Formula & Case & Functional & Remark & Result \\
\hline
Co(CH3CH(CH2)CH3)(tmeda)Cl adsorbed on Al/Co-terminated CoAl(110) & tmeda: tetramethylethylenediamine & rev-vdW-DF2 & a bond is so stretched that an adsorbate may be little more than its pieces & C-H bond length within the adsorbate 1.15 Å; Co-N bond length within the adsorbate 2.18 Å; longest C-N bond length within the adsorbate 1.49 Å; Co-Cl bond length within the adsorbate 2.38 Å \\
SiCl$_{3}$CH$_{3}$ adsorbed on the (10$\bar{1}$2) facet of TaSi$_{2}$ with Si as the terminating layer & - & rev-vdW-DF2 & - & C-H bond length within the adsorbate 1.10 Å; C-Si bond length within the adsorbate 1.85 Å; longest Si-Cl bond length within the adsorbate 2.06 Å \\
SiBr$_{3}$CH$_{3}$ on Si-terminated h-MoSi$_{2}$(10$\bar{1}$1) & - & rev-vdW-DF2 & - & C-H bond length within the adsorbate 1.10 Å; C-Si bond length within the adsorbate 1.85 Å; longest Si-Br bond length within the adsorbate 2.24 Å \\
CH$_{4}$ adsorbate on Si-terminated RhSi(011) with the MnP structure (lattice axes b < a < c) & - & rev-vdW-DF2 & - & C-H bond length within the adsorbate 1.10 Å \\
Mo(CH2CHCH)Cp(CO)2 adsorbed on Mo(110) & - & rev-vdW-DF2 & - & C-H bond length within the adsorbate 1.15 Å; longest C-O bond length within the adsorbate 1.36 Å \\
CH$_{3}$F adsorbed on the (111) facet of NiSi$_{2}$ with Si as the terminating layer & - & rev-vdW-DF2 & - & C-H bond length within the adsorbate 1.10 Å; C-F bond length within the adsorbate 1.40 Å \\
Al(CH3)ClI adsorbed on Al/Sc-terminated Al3Sc(111) & - & rev-vdW-DF2 & some starts fell apart, so it may be short-lived & C-H bond length within the adsorbate 1.10 Å; Al-Cl bond length within the adsorbate 2.26 Å; Al-I bond length within the adsorbate 2.85 Å \\
CH$_{4}$ adsorbate on W(110) & - & rev-vdW-DF2 & - & C-H bond length within the adsorbate 1.10 Å \\
CH4 adsorbed on Si-terminated IrSi(011) (axes b < a < c) & - & rev-vdW-DF2 & - & C-H bond length within the adsorbate 1.10 Å \\
CH4 adsorbed on Al/Ir-terminated IrAl(110) & - & rev-vdW-DF2 & - & C-H bond length within the adsorbate 1.10 Å \\
adsorbed C$_{2}$H$_{6}$ on Si-terminated C54-TiSi$_{2}$(111) & - & rev-vdW-DF2 & - & C-H bond length within the adsorbate 1.10 Å; C-C bond length within the adsorbate 1.53 Å \\